Within DD-PBE0 on HSE06 geometries, the vacancy adjacent to the vacancy (V_{Ge}–V_{Ge}) in germanium (at the measured lattice, charge -2, spin 1, about C2h symmetry, nucleus: Ge with 4 Ge at 2.45 to 2.49 Å, 4.41 Å from the atom with the most spin, mean of 2 alike) (remark: the ground state is unsure; probably depends on the cell's size; the isotropic part lacks core polarization) is found to have a ⁷³Ge Fermi contact hyperfine interaction of -4.78 MHz and a ⁷³Ge dipolar hyperfine constant T (A∥ = a_iso + 2T) of -0.07 MHz. The reaction SiH4(g) → SiH3* + H* (dissociative adsorption) at two bonded surface atoms (bare Ge and bare Ge) on otherwise hydrogen-terminated Si(110) surface (periodic surface cell, 1.25 nm²) was studied in HSE06-D3(BJ)//r2SCAN+rVV10 (remark: not checked against measurements), where its adsorption energy before reaction (negative if bound) equals -0.43 eV and its energy of reaction, from isolated reactants to product equals -1.85 eV. Within r2SCAN+rVV10, a substitutional oxygen impurity at the selenium site (O_{Se}) in monoclinic arsenic selenide (site 4e (2 × As, mean bond length 2.41 Å)) is found to have a Bader charge on O for defect charge state q = 0 of -1.16 e and a Bader charge on O for defect charge state q = -2 of -1.16 e. a substrate-free Hf0.5Zr0.5O2 film 6 cation layers thick, cut parallel to the (001) plane of the tetragonal P42/nmc crystal (indices in the a, b, c = 3.6, 3.6, 5.2 Å setting, Hf/Zr alternating plane by plane, after adsorption of 2 NH3 per side per 26 Å² cell) was studied in one-shot HSE06 on r2SCAN+rVV10 orbitals and geometries (remark: not checked against measurements; it may have no barrier to the lower form; sensitive to the arrangement of H; only metastable), where its Δ(E_vac − E_VBM) relative to the bare film (bulk VBM, mean of the two faces) equals -3.53 eV. Within RPBE-D3//r2SCAN+rVV10, AlCl3/m-ZrO2(001) (clean surface) (coverage 0.93 per nm², reacted: split into AlCl2 (on O and Zr) and Cl (on Zr), 1 Al-Cl bond opened) (remark: not checked against measurements; counts from the monomer, though the vapour can be largely dimers; the surface is metastable, as it has a lower form; other products may be lower) is found to have a reactive adsorption energy relative to the gas-phase molecule (negative = exothermic) of -3.91 eV. Within rev-vdW-DF2, B2 AlSc (space group Pm-3m) is found to have a closest Al–Al separation of 3.363 Å, a minimum Al-Sc distance of 2.912 Å and a closest Sc–Sc separation of 3.363 Å. the fourth transition state in the aqueous cleavage of the Al-O bond of Al(OH)2(H2O)-OSi(OH)3 (a cluster model of a silicate of Al) by HF2⁻ with NH4⁺ (3 further explicit waters, etchant at 1 mol/L, its parts already together, a path on which the metal first binds the new group; at this point: Al-O breaks) was studied in ωB97M-V/SMD//B3LYP-D4, where its bond order (Wiberg) of the Al–O linkage to the departing fragment equals 0.14, its charge of the central Al in Knizia's intrinsic atomic orbital scheme equals 1.56 e and its partial charge on the leaving oxygen from intrinsic atomic orbital analysis equals -0.88 e. Within HSE06 on r2SCAN+rVV10 geometries, a freestanding anatase (I41/amd) TiO2 (101) slab with 6 cation layers (pristine surface) (remark: not checked against measurements; these methods wrongly put other TiO2 phases below rutile) is found to have a total energy minus that of the bulk rutile (P42/mnm) phase of 29.5 meV per cation and an E_bulk(parent crystal) − E_bulk(rutile, P42/mnm) of -91.7 meV per cation.